PBEsol on HSE06 geometries run on C (Fd-3m, cubic), (Mg(C)–C(i)) defect complex, charge -1, spin 1/2, about Cs symmetry, nucleus: C with 4 C at 1.34 to 1.51 Å, part of the defect, 1.34 Å from the atom with the most spin finished: A_iso(¹³C) = -18.9 MHz, axial component b of the carbon-13 hyperfine tensor (A∥ = a + 2b) = -2.20 MHz, spin density integrated over the atom's Voronoi cell = 0.009 electrons
LAK on r2SCAN geometries run on indium zinc oxide (amorphous, 5 In per 1 Zn), nearest metal to an H on metal at an O vacancy holding one H (charge +1) (remark: such values missed their lab check; a learned potential made the glass; some sites include a lasting rearrangement of the glass) finished: ⁶⁷Zn nuclear quadrupole coupling constant C_Q (mean absolute value, 7 sites with Zn in that position) = 16.4 MHz, lowest absolute value of C_Q(⁶⁷Zn) across 7 Zn-occupied sites = 12.8 MHz, largest absolute ⁶⁷Zn NQCC (C_Q) of 7 sites with Zn in that position = 21.0 MHz, standard deviation (1σ) of the magnitude of the ⁶⁷Zn quadrupolar coupling constant C_Q over 7 Zn sites = 3.7 MHz
rev-vdW-DF2 run on Mg in place of one Si atom 5.1 Å below the Si-terminated C49-TiSi2(021) surface, axes a < c < b (remark: this method missed its lab check on pure metals; the real surface would probably be partly covered by its own adatoms) finished: ΔE_sub (Mg from Mg(s), Si to Si(s)) = 1.13 eV
r2SCAN on HSE06 geometries run on GaAs, Ta(i) defect, charge +2, spin 3/2, about Td symmetry, nucleus: As with 4 Ga at 2.48 to 2.54 Å and 1 Ta at 2.84 Å, 2.84 Å from the atom with the most spin, mean of 6 alike finished: ⁷⁵As nuclear quadrupole coupling constant = -27.1 MHz, spin density integrated over the atom's Voronoi cell = 0.109 electrons
LAK on r2SCAN geometries run on GaN (P63mc) at a doping level of 2.7×10²¹ cm⁻³ (6.25% substitution of Ga by Hg), without spin-orbit coupling, periodic arrangement of neutral dopant atoms, undoped bulk r2SCAN cell dimensions (remark: not checked against measurements; one dopant per cell can't show mixed charge states) finished: no. of free carriers per dopant (host conduction or valence band) = 0.00
DFT (r2SCAN) run on hcp Ru (11-23)[1-100] symmetric tilt grain boundary containing F, Ru substitutional site, 0.5 Å off the boundary plane, 1 solute/0.83 nm² (remark: this method missed its lab check) finished: energy change on moving the solute from a substitutional site in bulk Ru to the segregation site = -2.09 eV
rev-vdW-DF2 run on the reaction Rh(CH2CHCHCH2)(Cp)* → Rh(CH2CHCCH2)(Cp)* + H* on Rh(111) precovered with 12.7 H per nm², 1.57 nm² cell (remark: the barrier may be too high, as the path starts above the reactants' lowest state) finished: C–H distance in the transition state, breaking bond = 1.53 Å, abs(ν_imag) at the TS, rigid slab = 903 cm^-1, net Bader charge of the adsorbate at the transition state = 0.07 e, zero-point energy contribution to the forward activation barrier = -0.19 eV
PBEsol on HSE06 geometries run on Si3N4 on the polar faces of Al0.25Ga0.75N, interstitial H (charge +1; 1.4 Å into the Al0.25Ga0.75N from the interface at the metal face (0001) of Al0.25Ga0.75N; nearest its centre are H at 0.0 Å, N at 1.0 Å and Ga at 2.0 Å) in a stack (remark: atoms' shifts narrowly missed their lab check; one small model of the interface) finished: defect-induced N 1s BE shift without final-state effects (mean of 2 atoms 3.2 Å from the defect center) = 0.46 eV, initial-state Ga 2p BE with the defect minus that without it, for one atom 3.2 Å from the defect center = 0.42 eV, initial-state Al 2p BE with the defect minus that without it, for one atom 3.3 Å from the defect center = 0.41 eV
DFT (r2SCAN) run on Hf_i in amorphous Hf41Si11N48, seeded in the largest open-volume sites and relaxed, site-averaged (remark: this method missed its lab check; a learned potential made the glass; some hops don't start from their lowest state; single hops understate the barrier to diffusion) finished: activation energy of the lowest-barrier elementary jump = 1.21 eV, solution energy at the saddle point of the lowest-barrier hop, relative to bulk Hf = 1.42 eV
r2SCAN on HSE06 geometries run on hexagonal La2O3 (P-3m1), N on O's site next to Si on La's site, charge -1, spin 1/2, on the O site with 4 La at a mean 2.39 Å, about C1 symmetry, nucleus: O with 4 La at 2.32 to 2.42 Å, 4.61 Å from the atom with the most spin (remark: this charge is never the stable one; the cell is far too small for this state) finished: ¹⁷O quadrupolar coupling constant CQ = 0.86 MHz, spin density integrated over the atom's Voronoi cell = 0.074 electrons
optB88-vdW on rev-vdW-DF2 geometries run on adsorbate-free Ni(111) surface, ordered monolayer of the phosphonic acid C12H27O3P (R-PO(OH)2 → RPO3* + H2, R = dodecyl), 1-molecule cell, 3.85 molecules/nm² (remark: not checked against measurements; uncertain by about 0.2 μB) finished: Δμ_spin of the ferromagnetic slab (coated − uncoated) = 0.6 μB per molecule
r2SCAN+rVV10 run on single Mo atom adsorbed on the Au(111) surface at a biaxial tensile strain of 3% (remark: functionals disagree on its spin) finished: nearest-neighbour distance to Au at the saddle point for the most facile hop = 2.64 Å, adatom height at the transition state of the easiest hop, relative to the clean surface's outermost atom = 1.87 Å, Bader charge at the transition state of the lowest-barrier hop = 0.72 e, magnitude of the adatom's Hirshfeld spin moment at the transition state of the lowest-barrier hop = 4.04 μB
rev-vdW-DF2//r2SCAN+rVV10 run on initially bare InP(110), after adsorbing 8.2 Br per nm², removal of one surface atom as InBr(g), 1.47 nm² cell (remark: not checked against measurements; a rebuilt layer, which a real surface needn't reach; an upper bound) finished: ΔE_removal at the most favorable site found, with any ligands drawn from the surface = 2.37 eV
r2SCAN molecular dynamics run on WSe2, recoiling Se atom, 2H, bonded to 3 W, 150-atom periodic cell, 0 K, lattice optimised with r2SCAN+rVV10, PKA direction about 3° off the backward extension of a bond, 98° from the closest bond, 133° off the c axis, path 2.3 Å from the Se atom lying 3.0 Å ahead, ER = 10.9 eV (single run) finished: E_pot(t = 695.54 fs) − E_pot(perfect crystal) = 8.35 eV, E_pot(t = 1040.54 fs) − E_pot(perfect crystal) = 7.81 eV
DFT (r2SCAN) run on a-In–Ga–Zn–O with cation ratio In:Ga:Zn = 3:1:1, O atom (bonded to 2 In and 2 Zn; 3.08 Å from the defect) at an O vacancy holding one H (charge -1; as H on metal; the missing O was bonded to 2 In and 2 Zn; nearest metals Zn at 1.7 Å, In at 2.2 Å, Zn at 2.3 Å, In at 2.6 Å and Zn at 3.7 Å) (remark: not checked against measurements; a learned potential made the glass; it may ionize in a larger cell; metals trap two of the electrons, and in HSE06 such forms are almost never as stable as charge +1; without the cell's charged background, about 0.2 eV higher per unit of positive charge; with the core hole its sign may differ) finished: initial-state ΔBE(O 1s) vs. the O mean in the defect-free film = -0.28 eV, initial-state O 1s core-level binding energy shift relative to the same atom in the defect-free structure = -0.18 eV
r2SCAN molecular dynamics run on clean (100) surface of TiN, one impact of a neutral 5 eV F atom, normally incident, impact parameters 1.08 Å (N, at the top) and 1.12 Å (Ti, 0.2 Å below the top), 0 K, depth zero at the highest host atom, positive inward, negative outward (remark: one trajectory, not a mean) finished: distance of the incident particle from the nearest target atom 1 fs into the simulation = 2.92 Å, distance of the incident particle from the nearest target atom 7.9 fs into the simulation = 2.37 Å, distance of the incident particle from the nearest target atom 14.7 fs into the simulation = 1.91 Å, distance of the incident particle from the nearest target atom 23.2 fs into the simulation = 1.43 Å, distance of the incident particle from the nearest target atom 26.2 fs into the simulation = 1.51 Å, distance of the incident particle from the nearest target atom 39 fs into the simulation = 1.99 Å
r2SCAN+rVV10 run on lone Mo adatom on the Ta-alloyed Al(111) surface, with Ta in 25% of top-layer sites (remark: the added element's arrangement is assumed) finished: nearest-neighbour distance to Al at the saddle point for the most facile hop = 2.66 Å, adatom height at the transition state of the easiest hop, relative to the clean surface's outermost atom = 2.02 Å, magnitude of the adatom's Hirshfeld spin moment at the transition state of the lowest-barrier hop = 4.17 μB
RPBE on r2SCAN geometries run on V2N (P-31m, trigonal), vacancy-assisted iridium migration, replacing vanadium, with a vanadium-site vacancy as its partner (remark: not checked against measurements) finished: solute–vacancy binding energy (positive = attractive) = 0.48 eV
BEEF-vdW on rev-vdW-DF2 geometries run on bare MgO(100), ordered monolayer of the thiol C10H5F17S (R-SH → RS* + H*, R = 1H,1H,2H,2H-perfluorodecyl, H* on a surface anion), 3.79 molecules per nm², 2 per cell (remark: this kind of calculation missed its lab check; such changes were mostly too negative; protons moved, so the layer isn't quite the equation's product) finished: ΔΦ (vacuum level shift, no band bending) = 2.16 eV
rev-vdW-DF2//r2SCAN+rVV10 run on H-terminated 4H-SiC(0001) (one H per top Si) with 12.2 H per nm² replaced by I, reaction H(surface) + HI(g) → I(surface) + H2(g), 0.98 nm² surface cell (remark: r2SCAN+rVV10 missed its lab check on metals; a rebuilt layer, which a real surface needn't reach; on the hexagonally stacked one of this polytype's two terraces) finished: average ΔE of reaction over the coverage range from zero to the present coverage = 0.66 eV, avg. reaction energy, initial coverage 9.2 nm⁻², final coverage as stated = 2.17 eV
DFT-PBEsol run on (101) surface of α-cristobalite SiO2 with 4.9 Q³ silanols/nm², band of the bend of OH bonded to Si (mixed with the Si-O stretch of OH bonded to Si; motion of the slab's own bonds; one mode per cell) at the reacting site before the step O-H* + Ir(MeCp)(chd) → O-Ir(chd)* + MeCpH (chd = 1,3-cyclohexadiene), cell area 1.6 nm² (remark: not checked against measurements) finished: absolute IR intensity A per cell (E-field perpendicular to the surface) = 6.5 km/mol
PBEsol on HSE06 geometries run on monoclinic HfO2, (Mg(Hf)–Ta(Hf)) defect complex, charge -2, spin 1/2, about C1 symmetry, nucleus: Ta with 7 O at 1.98 to 2.25 Å, part of the defect and with the most spin (remark: transition-metal guests' couplings missed their lab check; the orbital term is left out, and may be large; the isotropic part lacks core polarization) finished: axial component b of the ¹⁸¹Ta hyperfine tensor (A∥ = A_iso + 2b) = -59.2 MHz
r2SCAN+rVV10 run on bilayer of H-MoSTe (S-Mo-Te from the bottom) with its upper layer shifted 7/12 of the cell's long diagonal from AbA AbA stacking, sites lettered from the bottom, anions in capitals, AbA BcB is at 1/3 (remark: not checked against measurements; rough, as the gap is nearly or fully closed) finished: total energy relative to the AbA BcB configuration = 20.21 meV per unit cell, interlayer distance between facing atomic planes = 3.409 Å, electrostatic potential step Δφ across the slab (vacuum above minus below) = 2607.5 mV
r2SCAN+rVV10 run on hydroxylated α-Al2O3(0001), with 15.3 bridging OH per nm², band of the O-H stretch of weakly hydrogen-bonded OH bonded to two Al (the highest in wavenumber of 3 such; 2 modes per cell) at the reacting site after the step Ru(dmbd)(CO)3 → Ru(dmbd)(CO)2* + CO (dmbd = 2,3-dimethylbutadiene), 1.4 nm² cell (remark: not checked against measurements; the product may have lower forms) finished: absolute IR intensity A per cell (E-field perpendicular to the surface) = 62 km/mol